{"compound": "GaIn2N3", "space_group": "R3", "system": "V_In[0] center (site 1 of 2), 24-atom host supercell, chemical potentials taken from the elemental phases", "method": "DFT-LDA", "remark": "doubtful: it includes the strain energy of another functional's geometry", "energy of formation [eV]": 6.65}
{"compound": "silver bismuth tungstate", "space_group": "I-4", "system": "H_i[0] center, 24-atom host supercell, chemical potentials taken from the elemental phases", "method": "DFT (PBEsol)", "remark": "doubtful: the cell isn't fully relaxed", "energy of formation [eV]": 1.18}
{"compound": "CaInMg", "space_group": "P31m", "system": "Ar_i[0] center, 27-atom host supercell, chemical potentials taken from the elemental phases", "method": "HSE06 hybrid DFT", "remark": "doubtful: it includes the strain energy of another functional's geometry", "energy of formation [eV]": 3.73}
{"compound": "Ca2Pd9Zr", "space_group": "P4/mmm", "system": "Zr_Ca[0] center, 24-atom host supercell, chemical potentials taken from the elemental phases", "method": "r²SCAN+SOC", "remark": "doubtful: it includes the strain energy of another functional's geometry", "energy of formation [eV]": -1.41}
{"compound": "Sr3FeN3", "space_group": "P63/m", "system": "neutral N vacancy, 28-atom cell, from the pure elements", "method": "SevenNet-0 (machine-learned potential)", "energy of formation [eV]": 2.26}
{"compound": "ZrTi2Pt9", "space_group": "P4/mmm", "system": "neutral Pt-on-Ti antisite, 24-atom cell, from the pure elements", "method": "r2SCAN meta-GGA", "energy of formation [eV]": 3.42}
{"compound": "Bi2CaO6", "space_group": "P4_2/mnm", "system": "V_O[0] center (site 1 of 2), 36-atom host supercell, chemical potentials taken from the elemental phases", "method": "r²SCAN+rVV10", "remark": "doubtful: it includes the strain energy of another functional's geometry", "energy of formation [eV]": 1.51}
{"compound": "BaCoSe2O8", "space_group": "R-3", "system": "neutral F interstitial, 36-atom cell, from the pure elements", "method": "r²SCAN+rVV10", "remark": "doubtful: it includes the strain energy of another functional's geometry", "energy of formation [eV]": -0.45}
{"compound": "LaY3O6", "space_group": "R3", "system": "neutral Y vacancy (site 1 of 3), 30-atom cell, from the pure elements", "method": "HSE06 hybrid DFT", "remark": "doubtful: it includes the strain energy of another functional's geometry", "energy of formation [eV]": 14.82}
{"compound": "YMnGe", "space_group": "Pnma", "system": "neutral Y vacancy, 24-atom cell, from the pure elements", "method": "r²SCAN+rVV10", "remark": "doubtful: it includes the strain energy of another functional's geometry", "energy of formation [eV]": 3.26}
{"compound": "Ba2CoSi2O7", "space_group": "C2/c", "system": "neutral Ba vacancy, 24-atom cell, from the pure elements", "method": "r2SCAN meta-GGA", "energy of formation [eV]": 7.50}
{"compound": "Au4Hf2Sn4Zr", "space_group": "I-42m", "system": "V_Sn[0] center (site 2 of 2), 33-atom host supercell, chemical potentials taken from the elemental phases", "method": "DFT (PBEsol)", "energy of formation [eV]": 3.49}
{"compound": "BiHf2Pt9", "space_group": "P4/mmm", "system": "V_Hf[0] center, 24-atom host supercell, chemical potentials taken from the elemental phases", "method": "r2SCAN meta-GGA", "energy of formation [eV]": 4.68}
{"compound": "CMoNTi", "space_group": "P6_3mc", "system": "Mo_Ti[0] center, 32-atom host supercell, chemical potentials taken from the elemental phases", "method": "r2SCAN meta-GGA", "energy of formation [eV]": 1.07}
{"compound": "CGe2Si9", "space_group": "Cm", "system": "Ge_Si[0] center (site 1 of 5), 48-atom host supercell, chemical potentials taken from the elemental phases", "method": "HSE06 hybrid DFT", "remark": "doubtful: it includes the strain energy of another functional's geometry", "energy of formation [eV]": 0.23}
{"compound": "Se2Te", "space_group": "C2", "system": "Li_i[0] center, 24-atom supercell, Te-rich conditions", "method": "vdW-DF-C09", "remark": "doubtful: it includes the strain energy of another functional's geometry", "energy of formation [eV]": -0.86}
{"compound": "Al2Cu9Sc", "space_group": "C2/m", "system": "Al_Cu[0] center (7-fold site), 36-atom host supercell, chemical potentials taken from the elemental phases", "method": "DFT-LDA", "remark": "doubtful: it includes the strain energy of another functional's geometry", "energy of formation [eV]": -0.81}
{"compound": "ordered Mg0.75Zn0.25Pt", "space_group": "I4/mmm", "system": "Pt_Mg[0] center (next to 4 Mg and 8 Pt), 32-atom host supercell, chemical potentials taken from the elemental phases", "method": "DFT (PBEsol)", "remark": "doubtful", "energy of formation [eV]": 1.10}
{"compound": "CuO5Ti2", "space_group": "C2/c", "system": "V_Cu[0] center, 32-atom host supercell, chemical potentials taken from the elemental phases", "method": "r2SCAN meta-GGA", "energy of formation [eV]": 2.83}
{"compound": "SnTiV2", "space_group": "P4_2/mmc", "system": "Sn_Ti[0] center, 32-atom host supercell, chemical potentials taken from the elemental phases", "method": "PET-OMAD-S (machine-learned potential)", "energy of formation [eV]": 1.30}
{"compound": "Hf4MoC5", "space_group": "R-3m", "system": "neutral C interstitial, 30-atom cell, from the pure elements", "method": "DFT (PBEsol)", "energy of formation [eV]": 4.02}
{"compound": "AgF2H", "space_group": "R-3m", "system": "V_H[0] center, 32-atom host supercell, chemical potentials taken from the elemental phases", "method": "SevenNet-0 (machine-learned potential)", "energy of formation [eV]": 1.98}
{"compound": "ordered In0.8Ga0.2N", "space_group": "Imm2", "system": "In_i[0] center, 30-atom host supercell, chemical potentials taken from the elemental phases", "method": "DFT (PBEsol)", "energy of formation [eV]": 5.36}
{"compound": "Al2As2InN", "space_group": "I-4m2", "system": "V_As[0] center, 30-atom host supercell, chemical potentials taken from the elemental phases", "method": "DFT (PBEsol)", "energy of formation [eV]": 1.05}
{"compound": "Al2CaPdPt", "space_group": "P4/nmm", "system": "Ca_i[0] center, 30-atom host supercell, chemical potentials taken from the elemental phases", "method": "DFT (PBEsol)", "energy of formation [eV]": 2.62}
{"compound": "TaIrZn2", "space_group": "I-4m2", "system": "neutral Ta-on-Ir antisite, 32-atom cell, from the pure elements", "method": "r2SCAN meta-GGA", "energy of formation [eV]": 3.27}
{"compound": "K3CuC4N4", "space_group": "R3c", "system": "neutral K interstitial, 48-atom cell, from the pure elements", "method": "DFT (PBEsol)", "energy of formation [eV]": 1.47}
{"compound": "AsIn4N3", "space_group": "P3m1", "system": "V_N[0] center (site 1 of 3), 32-atom host supercell, chemical potentials taken from the elemental phases", "method": "PET-OMAD-S+D3(BJ) (machine-learned potential)", "energy of formation [eV]": 1.47}
{"compound": "Ag9BS6", "space_group": "P1", "system": "B_S[0] center (site 3 of 6), 32-atom host supercell, chemical potentials taken from the elemental phases", "method": "HSE06 hybrid DFT", "remark": "doubtful: it includes the strain energy of another functional's geometry", "energy of formation [eV]": 3.56}
{"compound": "ClO3Tl", "space_group": "R3m", "system": "Cl_Tl[0] center, 35-atom host supercell, chemical potentials taken from the elemental phases", "method": "HSE06 hybrid DFT", "remark": "doubtful: it includes the strain energy of another functional's geometry", "energy of formation [eV]": 4.81}
{"compound": "HfSSe7Sn3", "space_group": "P3m1", "system": "V_Se[0] center (site 4 of 7), 36-atom host supercell, chemical potentials taken from the elemental phases", "method": "HSE06+D3(BJ)", "remark": "doubtful: it includes the strain energy of another functional's geometry", "energy of formation [eV]": 1.67}
{"compound": "CaIn9Y2", "space_group": "P4/mmm", "system": "O_i[0] center, 24-atom host supercell, chemical potentials taken from the elemental phases", "method": "r²SCAN+rVV10", "energy of formation [eV]": -2.77}